Computed values

## VTiGe4 (F222)
DFT-PBEsol results
average DOS within approximately ±0.2 eV of the Fermi level: 0.460 states/eV per atom

## SnTiS2Se2 (Pm), sheet, 1 layer
PBE+D3(BJ) results
average DOS within approximately ±0.2 eV of the Fermi level: 0.182 states/eV per atom